Compound & Symmetry & System & Theory & Computed E_g^dir [eV] \\
\hline
Bi3GaS3Te3 & Pm, monoclinic & +1.2% biaxial strain in the (001) plane & r2SCAN+rVV10 & 0.818 \\